First-principles data

CsCl (F-43m); DFT (PBE); theoretical direct band gap: 4.55 eV; vs experiment: CsCl (Pm-3m): band gap 8.2 eV